[PBE+U] AgCrVO₅ [Pmn2₁]: average volume per atom = 13.5 Å³/atom
[HSE06@PBE] indium monobromide (InBr), sheet: computed bandgap = 3.07 eV